First-principles data

Ba on Hf's site next to S on O's site in monoclinic HfO2 (P21/c) (charge -1, spin 1/2, on the O site with 3 Hf at a mean 2.08 Å, about C1 symmetry, nucleus: Hf with 7 O at 2.05 to 2.24 Å and 1 S at 2.71 Å, 2.71 Å from the atom with the most spin) was studied in HSE06 (remark: this charge is never the stable one; the isotropic part lacks core polarization), where its principal component of A(¹⁷⁷Hf) with the smallest absolute value equals -10.8 MHz, its hafnium-177 hyperfine interaction tensor eigenvalue with the middle absolute value equals -11.5 MHz and its largest-magnitude principal value of the ¹⁷⁷Hf hyperfine tensor equals -12.1 MHz.